First-principles data

Crystal  Symmetry  Theory  Remark  ω_max(Γ) [cm-1]
ZrTi4N5  I4/mmm  PET-MAD-S 1.6 (machine-learned potential)  without LO-TO splitting  598
Ni2AuInBi  P3m1  PBEsol  without LO-TO splitting  196
ordered Cs0.5Rb0.5Cl  P4/mmm  PET-OMat-S (machine-learned potential)  without LO-TO splitting  119
Ga3AlAs2Bi2  Cm  PBE  without LO-TO splitting  321